Simulation summary

Calculations on TiV2MoN4 (space group P3m1) (P3m1 order with 4% unlike pairs) with TPSS (remark: doubtful: it includes the strain energy of another functional's geometry) yield a relative energy vs. the P3m1 ordering with 9% heteroatomic pairs of 2.931 meV per atom.
With PET-OMat-S (machine-learned potential), we obtain for VTaNb2N4 (space group No. 187) (P-6m2 ordered phase, 18% dissimilar pairs) a relative energy vs. the P3m1 ordering with 9% heteroatomic pairs of 1.606 meV per atom.